When C on O's site next to Ti on Zr's site in monoclinic ZrO2 (space group P21/c) (charge -1, spin 1/2, on the O site with 4 Zr at a mean 2.21 Å, about C1 symmetry, nucleus: Zr with 6 O at 2.04 to 2.32 Å and 1 C at 2.26 Å, 2.26 Å from the atom with the most spin) is calculated with DD-PBE0 on HSE06 geometries (remark: hardly checked against measurements for such a metal; this charge is never the stable one; the isotropic part lacks core polarization), the axial ⁹¹Zr hyperfine coupling b (A∥ = a + 2b) is -5.38 MHz. When the Ga–Si complex (Ga<sub>Hf</sub>–Si<sub>Hf</sub>) in hafnium zirconate (space group Pc, no. 7) (polar orthorhombic phase, Hf and Zr in alternate (001) planes, charge 0, spin 1/2, about C1 symmetry, nucleus: Zr with 7 O at 2.04 to 2.33 Å, 3.45 Å from the atom with the most spin) is calculated with HSE06 (remark: a lower, rearranged state exists; the isotropic part lacks core polarization), the axial ⁹¹Zr hyperfine coupling b (A∥ = a + 2b) is 0.19 MHz.